Computed values

amorphous InGaZnO_x (In/Ga/Zn molar ratio 1/2/1), O atom (bonded to 2 Ga and 1 Zn at 1.82 to 1.99 Å), pristine, quenched model 2 | LAK on r2SCAN geometries (remark: such values missed their lab check; a learned potential made the glass) | nuclear quadrupole coupling constant C_Q of ¹⁷O 5.00 MHz
amorphous In-Ga-Zn oxide (In:Ga:Zn = 5:1:6), O atom (bonded to 2 In and 2 Zn; 2.86 Å from the defect) at an O vacancy (charge +2; the missing O was bonded to 4 In; nearest metals In at 1.7 Å, In at 2.1 Å, In at 2.3 Å, In at 2.5 Å and Zn at 3.2 Å) | HSE06 on r2SCAN geometries (remark: such values missed their lab check; a learned potential made the glass; includes a lasting rearrangement of the glass) | nuclear quadrupole coupling constant C_Q of ¹⁷O 2.12 MHz
amorphous InGaZnO4 with a low mass density of 4.75 g cm⁻³, O atom (bonded to 2 In and 1 Ga; 3.03 Å from the defect) at an O vacancy (charge +2; the missing O was bonded to 3 In; nearest metals In at 2.3 Å, In at 2.5 Å, In at 2.7 Å, Ga at 3.2 Å and Ga at 3.6 Å) | LAK on r2SCAN geometries (remark: such values missed their lab check; a learned potential made the glass) | nuclear quadrupole coupling constant C_Q of ¹⁷O 5.37 MHz
amorphous InGaZnO_x (In/Ga/Zn molar ratio 2/1/1), O atom (bonded to 3 In and 1 Ga; 3.65 Å from the defect) at an O vacancy holding one H (charge +1; as H on metal; the missing O was bonded to 2 In and 1 Ga; nearest metals In at 2.1 Å, In at 2.1 Å, Ga at 2.8 Å, Zn at 3.7 Å and Ga at 3.9 Å) | LAK on r2SCAN geometries (remark: such values missed their lab check; a learned potential made the glass; includes a lasting rearrangement of the glass) | nuclear quadrupole coupling constant C_Q of ¹⁷O 3.21 MHz
amorphous In-Ga mixed oxide with a molar In-to-Ga ratio of 2:1, O atom (bonded to 3 In at 2.03 to 2.12 Å), pristine, quenched model 1 | LAK on r2SCAN geometries (remark: such values missed their lab check; a learned potential made the glass) | nuclear quadrupole coupling constant C_Q of ¹⁷O 4.69 MHz
amorphous InGaZnO_x (In/Ga/Zn molar ratio 3/1/2), O atom (bonded to 3 In at 2.09 to 2.15 Å), pristine, quenched model 6 | r2SCAN meta-GGA (remark: such values missed their lab check; a learned potential made the glass) | nuclear quadrupole coupling constant C_Q of ¹⁷O 5.32 MHz | asymmetry ηQ of the quadrupole coupling tensor 0.53
amorphous InGaZnO_x (In/Ga/Zn molar ratio 4/2/3), O atom (bonded to 1 In, 1 Ga and 1 Zn at 1.84 to 2.10 Å), pristine, quenched model 1 | LAK on r2SCAN geometries (remark: such values missed their lab check; a learned potential made the glass) | nuclear quadrupole coupling constant C_Q of ¹⁷O 5.20 MHz
amorphous In-Ga-Zn oxide (In:Ga:Zn = 10:1:1), O atom (bonded to 2 In and 1 Ga; 3.07 Å from the defect) at an O vacancy (charge 0; the missing O was bonded to 3 In; nearest metals In at 1.7 Å, In at 2.1 Å, In at 2.1 Å, In at 3.1 Å and In at 3.6 Å) | HSE06 on r2SCAN geometries (remark: such values missed their lab check; a learned potential made the glass) | nuclear quadrupole coupling constant C_Q of ¹⁷O 5.22 MHz
amorphous Ga-Zn mixed oxide with a molar Ga-to-Zn ratio of 1:1, O atom (bonded to 1 Ga and 2 Zn; 3.09 Å from the defect) at interstitial H (charge -1; as H on metal; nearest metals Zn at 1.7 Å, Zn at 1.9 Å, Ga at 2.4 Å, Ga at 3.2 Å and Zn at 3.3 Å) | LAK on r2SCAN geometries (remark: such values missed their lab check; a learned potential made the glass; usually not the lowest form at this charge) | nuclear quadrupole coupling constant C_Q of ¹⁷O -3.02 MHz
am-Ga2O3, O atom (bonded to 3 Ga; 1.76 Å from the defect) at interstitial H (charge -1; as a hydroxyl; nearest metals Ga at 2.4 Å, Ga at 2.4 Å, Ga at 2.5 Å, Ga at 2.8 Å and Ga at 3.2 Å) | LAK on r2SCAN geometries (remark: such values missed their lab check; a learned potential made the glass; metals trap two of the electrons, and in HSE06 such forms are almost never as stable as charge +1; includes a lasting rearrangement of the glass) | nuclear quadrupole coupling constant C_Q of ¹⁷O -4.32 MHz
amorphous In-Ga-Zn oxide (In:Ga:Zn = 1:3:2), O atom (bonded to 1 In, 1 Ga and 1 Zn; 3.09 Å from the defect) at an O vacancy holding two H (charge +2; as one H on metal and a hydroxyl; the missing O was bonded to 2 In and 1 Ga; nearest metals Ga at 1.9 Å, In at 2.1 Å, In at 2.2 Å, Ga at 3.2 Å and Ga at 3.2 Å) | HSE06 on r2SCAN geometries (remark: such values missed their lab check; a learned potential made the glass) | nuclear quadrupole coupling constant C_Q of ¹⁷O 4.80 MHz
amorphous InGaZnO_x (In/Ga/Zn molar ratio 2/2/1), O atom (bonded to 4 In; 3.68 Å from the defect) at interstitial H (charge -1; as H on metal; nearest metals Zn at 1.6 Å, In at 2.0 Å, In at 3.3 Å, Ga at 3.4 Å and In at 3.6 Å) | r2SCAN meta-GGA (remark: such values missed their lab check; a learned potential made the glass; usually not the lowest form at this charge; includes a lasting rearrangement of the glass) | nuclear quadrupole coupling constant C_Q of ¹⁷O -2.58 MHz | asymmetry ηQ of the quadrupole coupling tensor 0.33
amorphous In-Ga mixed oxide with a molar In-to-Ga ratio of 1:1, O atom (bonded to 2 In and 1 Ga; 3.19 Å from the defect) at an O vacancy (charge 0; the missing O was bonded to 1 In and 2 Ga; nearest metals Ga at 1.6 Å, In at 1.6 Å, Ga at 2.7 Å, Ga at 3.0 Å and In at 3.2 Å) | r2SCAN meta-GGA (remark: such values missed their lab check; a learned potential made the glass; the sign means little, as η is near 1) | nuclear quadrupole coupling constant C_Q of ¹⁷O 4.23 MHz | asymmetry ηQ of the quadrupole coupling tensor 0.98
amorphous In-Ga mixed oxide with a molar In-to-Ga ratio of 1:5, O atom (bonded to 3 Ga; 3.74 Å from the defect) at interstitial H (charge -1; as a hydroxyl; nearest metals Ga at 2.6 Å, Ga at 2.6 Å, In at 2.8 Å, Ga at 3.1 Å and Ga at 3.1 Å) | r2SCAN meta-GGA (remark: such values missed their lab check; a learned potential made the glass; metals trap two of the electrons, and in HSE06 such forms are almost never as stable as charge +1) | nuclear quadrupole coupling constant C_Q of ¹⁷O 3.72 MHz | asymmetry ηQ of the quadrupole coupling tensor 0.67
amorphous In-Zn mixed oxide with a molar In-to-Zn ratio of 1:2, O atom (bonded to 2 In and 2 Zn; 2.87 Å from the defect) at interstitial H (charge -1; as H on metal; nearest metals Zn at 1.6 Å, Zn at 1.8 Å, Zn at 2.3 Å, Zn at 3.1 Å and In at 3.3 Å) | r2SCAN meta-GGA (remark: such values missed their lab check; a learned potential made the glass; usually not the lowest form at this charge; includes a lasting rearrangement of the glass) | nuclear quadrupole coupling constant C_Q of ¹⁷O 3.90 MHz | asymmetry ηQ of the quadrupole coupling tensor 0.35
amorphous InGaZnO_x (In/Ga/Zn molar ratio 3/1/1), O atom (bonded to 3 In and 1 Ga; to 3 In without the defect; 3.72 Å from the defect) at an O vacancy (charge +2; the missing O was bonded to 1 In and 2 Ga; nearest metals Ga at 2.0 Å, In at 2.1 Å, Ga at 2.3 Å, Zn at 2.7 Å and In at 3.4 Å) | LAK on r2SCAN geometries (remark: such values missed their lab check; a learned potential made the glass) | nuclear quadrupole coupling constant C_Q of ¹⁷O 1.47 MHz